Calculated properties

When a single gas-phase pair of neutral P and La atoms (lowest electronic state identified) is calculated with scalar-relativistic r2SCAN, the energy of the next electron configuration found above the lowest (2.2 Å apart) is 0.76 eV. We ran scalar-relativistic r2SCAN on a single gas-phase pair of neutral Al and Co atoms (lowest electronic state identified) and found that its energy of the next electron configuration found above the lowest (0.5 Å apart) is 0.19 eV, its energy of the next electron configuration found above the lowest (0.6 Å apart) is 0.28 eV, its energy of the next electron configuration found above the lowest (0.7 Å apart) is 0.16 eV, its energy of the next electron configuration found above the lowest (0.8 Å apart) is 0.55 eV, its energy of the next electron configuration found above the lowest (0.9 Å apart) is 0.67 eV and its energy of the next electron configuration found above the lowest (1 Å apart) is 0.21 eV. We ran scalar-relativistic r2SCAN on an isolated pair of neutral Cl and Os atoms (lowest electronic state found) and found that its energy of the next electron configuration found above the lowest (0.35 Å apart) is 0.45 eV, its energy of the next electron configuration found above the lowest (0.6 Å apart) is 0.01 eV, its energy of the next electron configuration found above the lowest (0.7 Å apart) is 0.10 eV, its energy of the next electron configuration found above the lowest (0.9 Å apart) is 0.22 eV, its energy of the next electron configuration found above the lowest (1.1 Å apart) is 0.26 eV and its energy of the next electron configuration found above the lowest (1.3 Å apart) is 0.70 eV. When a single gas-phase pair of neutral Ga and Ge atoms (lowest electronic state identified) is calculated with scalar-relativistic r2SCAN, the energy of the next electron configuration found above the lowest (0.25 Å apart) is 0.02 eV, the energy of the next electron configuration found above the lowest (0.3 Å apart) is 0.63 eV, the energy of the next electron configuration found above the lowest (0.35 Å apart) is 0.89 eV, the energy of the next electron configuration found above the lowest (0.45 Å apart) is 0.96 eV, the energy of the next electron configuration found above the lowest (0.9 Å apart) is 0.66 eV and the energy of the next electron configuration found above the lowest (1 Å apart) is 0.01 eV. We ran scalar-relativistic r2SCAN on an isolated pair of neutral Cl and Br atoms (lowest electronic state found) and found that its energy of the next electron configuration found above the lowest (0.25 Å apart) is 0.03 eV, its energy of the next electron configuration found above the lowest (0.3 Å apart) is 0.99 eV, its energy of the next electron configuration found above the lowest (0.35 Å apart) is 0.69 eV, its energy of the next electron configuration found above the lowest (0.4 Å apart) is 0.04 eV, its energy of the next electron configuration found above the lowest (0.45 Å apart) is 0.03 eV and its energy of the next electron configuration found above the lowest (0.5 Å apart) is 0.15 eV. We ran scalar-relativistic r2SCAN on a single gas-phase pair of neutral Pd and La atoms (lowest electronic state identified) and found that its energy of the next electron configuration found above the lowest (1.6 Å apart) is 0.15 eV, its energy of the next electron configuration found above the lowest (1.8 Å apart) is 0.07 eV, its energy of the next electron configuration found above the lowest (2 Å apart) is 0.14 eV and its energy of the next electron configuration found above the lowest (2.2 Å apart) is 0.09 eV. We ran scalar-relativistic r2SCAN on a single gas-phase pair of neutral Br and Lu atoms (lowest electronic state identified) and found that its energy of the next electron configuration found above the lowest (0.8 Å apart) is 0.68 eV, its energy of the next electron configuration found above the lowest (0.9 Å apart) is 0.39 eV, its energy of the next electron configuration found above the lowest (1 Å apart) is 0.03 eV, its energy of the next electron configuration found above the lowest (1.1 Å apart) is 0.66 eV, its energy of the next electron configuration found above the lowest (1.2 Å apart) is 0.21 eV and its energy of the next electron configuration found above the lowest (1.3 Å apart) is 0.55 eV. When a single gas-phase pair of neutral Na and Cs atoms (lowest electronic state identified) is calculated with scalar-relativistic r2SCAN, the energy of the next electron configuration found above the lowest (1.6 Å apart) is 0.84 eV, the energy of the next electron configuration found above the lowest (1.8 Å apart) is 0.76 eV, the energy of the next electron configuration found above the lowest (2 Å apart) is 0.68 eV, the energy of the next electron configuration found above the lowest (2.2 Å apart) is 0.63 eV, the energy of the next electron configuration found above the lowest (2.4 Å apart) is 0.64 eV and the energy of the next electron configuration found above the lowest (2.6 Å apart) is 0.68 eV. We ran scalar-relativistic r2SCAN on a single gas-phase pair of neutral B and K atoms (lowest electronic state identified) and found that its energy of the next electron configuration found above the lowest (0.5 Å apart) is 0.03 eV, its energy of the next electron configuration found above the lowest (0.6 Å apart) is 0.19 eV, its energy of the next electron configuration found above the lowest (2 Å apart) is 0.98 eV and its energy of the next electron configuration found above the lowest (2.2 Å apart) is 0.48 eV. We ran scalar-relativistic r2SCAN on an isolated pair of neutral Sc and Cu atoms (lowest electronic state found) and found that its energy of the next electron configuration found above the lowest (1 Å apart) is 0.28 eV, its energy of the next electron configuration found above the lowest (1.1 Å apart) is 0.23 eV, its energy of the next electron configuration found above the lowest (1.2 Å apart) is 0.23 eV, its energy of the next electron configuration found above the lowest (1.3 Å apart) is 0.23 eV, its energy of the next electron configuration found above the lowest (1.4 Å apart) is 0.21 eV and its energy of the next electron configuration found above the lowest (1.5 Å apart) is 0.14 eV. When a single gas-phase pair of neutral I and Pt atoms (lowest electronic state identified) is calculated with scalar-relativistic r2SCAN, the energy of the next electron configuration found above the lowest (1.2 Å apart) is 0.94 eV, the energy of the next electron configuration found above the lowest (1.3 Å apart) is 0.81 eV and the energy of the next electron configuration found above the lowest (2.2 Å apart) is 0.55 eV. We ran scalar-relativistic r2SCAN on a single gas-phase pair of neutral Mg and Se atoms (lowest electronic state identified) and found that its energy of the next electron configuration found above the lowest (0.3 Å apart) is 0.28 eV, its energy of the next electron configuration found above the lowest (0.35 Å apart) is 0.79 eV and its energy of the next electron configuration found above the lowest (2.2 Å apart) is 0.55 eV.